Simulation summary

With GGA-PBEsol, we obtain for tetragonal yttrium oxytelluride (I4/mmm, tetragonal) (-1% biaxial strain in the (110) plane) a hole mass (harmonic mean over directions) of 0.405 m_e, an energy relative to the unstrained cell of 2.113 meV/atom and a mean in-plane stress, positive in tension of -1.848 GPa. With OFR2, we obtain for hexagonal Y$_3$Ni$_2$Ag$_3$ (P$\bar{6}$2m, hexagonal) a density of states within about 0.2 eV of the Fermi level of 0.712 states/eV per atom.